Simulation summary

the ligand-exchange pathway from GaF3 + AlH3 to GaHF2 + AlH2F in the gas phase was studied in ωB97X-D3(BJ), where its entropy of the singlet transition state for step 2 of 2 relative to the separated reactants at 298 K and 1 bar equals -125.4 J/(mol K) and its zero-point energy contribution to the transition-state enthalpy relative to the separated reactants (singlet pathway, step 2 of 2) equals 7.8 kJ mol⁻¹.
Within ωB97X-D3(BJ), Rh(CH2CHCH2)(CO)2 + Si2H6 → Rh(SiH3)(CO)2 + SiH3CH2CHCH2 (silylation, gas phase) is found to have an entropy of the singlet transition state for step 1 of 2 relative to the separated reactants at 298 K and 1 bar of -173.8 J/(mol K) and a zero-point energy contribution to the transition-state enthalpy relative to the separated reactants (singlet pathway, step 1 of 2) of 7.0 kJ mol⁻¹.
the gas-phase ligand exchange IrF6 + SiCl4 → IrClF5 + SiCl3F was studied in ωB97X-D3(BJ), where its transition-state entropy at 298 K and 1 bar (relative to the separated reactants, quartet path, step 2 of 2) equals -111.4 J/(mol K) and its zero-point contribution to the transition-state enthalpy (relative to the separated reactants, quartet path, step 2 of 2) equals -2.7 kJ/mol.
Within ωB97X-D3(BJ), the gas-phase oxidative addition of H2 to IrCl(CO)2 to form IrH2Cl(CO)2 is found to have an entropy of the singlet transition state for step 2 of 2 relative to the separated reactants at 298 K and 1 bar of -117.7 J/(mol K) and a zero-point energy contribution to the transition-state enthalpy relative to the separated reactants (singlet pathway, step 2 of 2) of 10.9 kJ mol⁻¹.